{"compound": "tetragonal NbNi", "space_group": "P4/nmm, No. 129", "method": "DFT (PBEsol)", "elastic stiffness constant C33 [GPa]": 306.2, "elastic stiffness constant C44 [GPa]": 90.21, "Poisson's ratio (Hill)": 0.396}
{"compound": "hexagonal ZrSe", "space_group": "P6_3/mmc, No. 194", "method": "DFT (r2SCAN)", "elastic stiffness constant C33 [GPa]": 247.2, "elastic stiffness constant C44 [GPa]": 133.6, "Poisson's ratio (Hill)": 0.257, "isotropic aggregate V_P [km s⁻¹]": 5.573, "shear sound speed (polycrystalline) [km s⁻¹]": 3.186, "Debye temperature Θ_D from the average sound velocity [K]": 388.4}
{"compound": "trigonal Mg3LaAl8", "space_group": "P3m1, No. 156", "method": "HISS", "elastic stiffness constant C33 [GPa]": 127.6, "elastic stiffness constant C44 [GPa]": 37.15, "Poisson's ratio (Hill)": 0.274}
{"compound": "hexagonal LaB2C6", "space_group": "P6/mmm, No. 191", "method": "DFT (PBEsol)", "elastic stiffness constant C33 [GPa]": 195.6, "elastic stiffness constant C44 [GPa]": 12.78, "highest Gamma-point phonon wavenumber of the calculated cell [cm-1]": 1332, "Poisson's ratio (Hill)": 0.288}
{"compound": "Pt8Cu", "space_group": "I4/mmm", "method": "DFT (PBEsol)", "elastic stiffness constant C33 [GPa]": 357.2, "elastic stiffness constant C44 [GPa]": 108.0, "Poisson's ratio (Hill)": 0.358}
{"compound": "LaRh4Ge2", "space_group": "P42/mnm", "method": "DFT (PBEsol)", "elastic stiffness constant C33 [GPa]": 286.6, "elastic stiffness constant C44 [GPa]": 78.98, "Poisson's ratio (Hill)": 0.335, "isotropic aggregate V_P [km s⁻¹]": 5.208, "shear sound speed (polycrystalline) [km s⁻¹]": 2.596, "Debye temperature Θ_D from the average sound velocity [K]": 341.0}
{"compound": "tetragonal Ba2AuSb", "space_group": "P4/mmm, No. 123", "method": "hybrid DFT (HSE06)", "elastic stiffness constant C33 [GPa]": 60.63, "elastic stiffness constant C44 [GPa]": 16.07, "Poisson's ratio (Hill)": 0.260}
{"compound": "ZrTiAs", "space_group": "I4/mmm", "method": "DFT (r2SCAN)", "elastic stiffness constant C33 [GPa]": 271.8, "elastic stiffness constant C44 [GPa]": 68.98, "Poisson's ratio (Hill)": 0.275, "isotropic aggregate V_P [km s⁻¹]": 6.072, "shear sound speed (polycrystalline) [km s⁻¹]": 3.385, "Debye temperature Θ_D from the average sound velocity [K]": 430.6}
{"compound": "NbSn2", "space_group": "I4/mcm", "method": "DFT (PBEsol)", "elastic stiffness constant C33 [GPa]": 176.0, "elastic stiffness constant C44 [GPa]": 52.48, "Poisson's ratio (Hill)": 0.278, "isotropic aggregate V_P [km s⁻¹]": 4.657, "shear sound speed (polycrystalline) [km s⁻¹]": 2.581, "Debye temperature Θ_D from the average sound velocity [K]": 306.0}
{"compound": "rhombohedral YRh2PdGa4", "space_group": "R-3m, No. 166", "method": "DFT (PBEsol)", "elastic stiffness constant C33 [GPa]": 142.8, "elastic stiffness constant C44 [GPa]": 50.85, "Poisson's ratio (Hill)": 0.341, "isotropic aggregate V_P [km s⁻¹]": 4.571, "shear sound speed (polycrystalline) [km s⁻¹]": 2.245, "Debye temperature Θ_D from the average sound velocity [K]": 296.8}
{"compound": "tetragonal NbW3Mo2", "space_group": "P4/mmm, No. 123", "method": "DFT (PBEsol)", "elastic stiffness constant C33 [GPa]": 501.0, "elastic stiffness constant C44 [GPa]": 113.6, "Poisson's ratio (Hill)": 0.299, "isotropic aggregate V_P [km s⁻¹]": 5.601, "shear sound speed (polycrystalline) [km s⁻¹]": 2.999, "Debye temperature Θ_D from the average sound velocity [K]": 397.3}
{"compound": "Ta2W2O11", "space_group": "R-3m", "method": "rVV10", "elastic stiffness constant C33 [GPa]": 40.44, "elastic stiffness constant C44 [GPa]": 19.18, "Poisson's ratio (Hill)": 0.298}
{"compound": "trigonal Zr3Ti2NbN6", "space_group": "P3m1, No. 156", "method": "hybrid DFT (HSE06)", "elastic stiffness constant C33 [GPa]": 484.1, "elastic stiffness constant C44 [GPa]": 205.0, "Poisson's ratio (Hill)": 0.255}
{"compound": "tetragonal NbVB", "space_group": "I4/mmm, No. 139", "method": "DFT (PBEsol)", "elastic stiffness constant C33 [GPa]": 541.0, "elastic stiffness constant C44 [GPa]": 149.8, "Poisson's ratio (Hill)": 0.269, "isotropic aggregate V_P [km s⁻¹]": 7.710, "shear sound speed (polycrystalline) [km s⁻¹]": 4.333, "Debye temperature Θ_D from the average sound velocity [K]": 630.6}
{"compound": "tetragonal Ca4Cu", "space_group": "P-42_1c, No. 114", "method": "hybrid DFT (HSE06)", "elastic stiffness constant C33 [GPa]": 35.70, "elastic stiffness constant C44 [GPa]": 2.03, "Poisson's ratio (Hill)": 0.361}
{"compound": "tetragonal SrPd2P4", "space_group": "I4/mmm, No. 139", "method": "DFT (PBEsol)", "elastic stiffness constant C33 [GPa]": 155.0, "elastic stiffness constant C44 [GPa]": 27.83, "Poisson's ratio (Hill)": 0.348, "isotropic aggregate V_P [km s⁻¹]": 5.369, "shear sound speed (polycrystalline) [km s⁻¹]": 2.593, "Debye temperature Θ_D from the average sound velocity [K]": 325.4}
{"compound": "Sc4Rh2Ga", "space_group": "R-3m", "method": "DFT (PBEsol)", "elastic stiffness constant C33 [GPa]": 146.6, "elastic stiffness constant C44 [GPa]": 44.14, "Poisson's ratio (Hill)": 0.375, "isotropic aggregate V_P [km s⁻¹]": 5.008, "shear sound speed (polycrystalline) [km s⁻¹]": 2.243, "Debye temperature Θ_D from the average sound velocity [K]": 284.1}
{"compound": "Zr3NiCu2Al3", "space_group": "P-62m", "method": "DFT (PBEsol)", "elastic stiffness constant C33 [GPa]": 195.8, "elastic stiffness constant C44 [GPa]": 110.8, "Poisson's ratio (Hill)": 0.265, "isotropic aggregate V_P [km s⁻¹]": 6.202, "shear sound speed (polycrystalline) [km s⁻¹]": 3.508, "Debye temperature Θ_D from the average sound velocity [K]": 461.3}
{"compound": "rhombohedral W7Cr6", "space_group": "R-3m, No. 166", "method": "DFT (PBEsol)", "elastic stiffness constant C33 [GPa]": 477.8, "elastic stiffness constant C44 [GPa]": 103.9, "Poisson's ratio (Hill)": 0.351, "isotropic aggregate V_P [km s⁻¹]": 5.420, "shear sound speed (polycrystalline) [km s⁻¹]": 2.598, "Debye temperature Θ_D from the average sound velocity [K]": 363.1}
{"compound": "Hf2NiCu3Al2", "space_group": "P3m1", "method": "DFT (PBEsol)", "elastic stiffness constant C33 [GPa]": 278.3, "elastic stiffness constant C44 [GPa]": 76.38, "Poisson's ratio (Hill)": 0.273, "isotropic aggregate V_P [km s⁻¹]": 5.268, "shear sound speed (polycrystalline) [km s⁻¹]": 2.946, "Debye temperature Θ_D from the average sound velocity [K]": 399.5}
{"compound": "tetragonal Rh5Ni", "space_group": "P4/mmm, No. 123", "method": "DFT (PBEsol)", "elastic stiffness constant C33 [GPa]": 407.6, "elastic stiffness constant C44 [GPa]": 199.1, "Poisson's ratio (Hill)": 0.268, "isotropic aggregate V_P [km s⁻¹]": 6.355, "shear sound speed (polycrystalline) [km s⁻¹]": 3.579, "Debye temperature Θ_D from the average sound velocity [K]": 504.0}
{"compound": "trigonal V8Ga2C3N3", "space_group": "P-3m1, No. 164", "method": "hybrid DFT (HSE06)", "elastic stiffness constant C33 [GPa]": 412.0, "elastic stiffness constant C44 [GPa]": 159.0, "Poisson's ratio (Hill)": 0.252}
{"compound": "Nb2V3Rh", "space_group": "P63/mmc", "method": "hybrid DFT (HSE06)", "elastic stiffness constant C33 [GPa]": 394.3, "elastic stiffness constant C44 [GPa]": 79.06, "Poisson's ratio (Hill)": 0.332}
{"compound": "tetragonal VCo3Ga2", "space_group": "P4/mmm, No. 123", "method": "DFT (PBEsol)", "elastic stiffness constant C33 [GPa]": 280.0, "elastic stiffness constant C44 [GPa]": 132.6, "Poisson's ratio (Hill)": 0.307, "isotropic aggregate V_P [km s⁻¹]": 6.205, "shear sound speed (polycrystalline) [km s⁻¹]": 3.271, "Debye temperature Θ_D from the average sound velocity [K]": 483.7}